Computed values

Task: estimate the SevenNet-l3i5 (machine-learned potential) result for HfCrN2 (P4/mmm).
Answer: K_0 241 GPa

Q: What does GGA-PBE give for copper (Fm-3m) (remark: doubtful)?
A: The K_0 is 139 GPa.
When Cu (Fm-3m) is measured, the bulk modulus is 137.8 GPa.

Q: What does PET-OMat-S+D3(BJ) (machine-learned potential) give for zincblende zinc sulfide?
A: The K_0 is 76 GPa.
In the lab, ZnS (F-43m) shows a bulk modulus of 77.1 GPa (sphalerite, 298 K, adiabatic).

Task: estimate the PBE+D3(BJ) result for InAlN2 (P-4m2).
Answer: K_0 160 GPa

Task: estimate the GFN1-xTB (tight binding) result for In6GaP7 (R3m).
Answer: K_0 69 GPa

Task: estimate the PET-OMat-S (machine-learned potential) result for PtIrGe (F-43m).
Answer: K_0 200 GPa

Task: estimate the GGA-PBE result for YGa3N4 (Pm-3m).
Answer: K_0 165 GPa

Task: estimate the LDA result for Ba4Se3S (Pm-3m).
Answer: K_0 46 GPa

Q: What does PET-OMat-S (machine-learned potential) give for AlIn (P4/mmm) (remark: doubtful: it relaxed to a cell whose proportions differ from the given one's by over 8%)?
A: The K_0 is 48 GPa.

Q: What does r²SCAN give for A15 Ta3Sn?
A: The K_0 is 191 GPa.

Q: What does GGA-PBE give for In2GaN3 (Cm)?
A: The K_0 is 134 GPa.

Q: What does MACE-MPA-0 (machine-learned potential) give for CrTa (Cmmm)?
A: The K_0 is 240 GPa.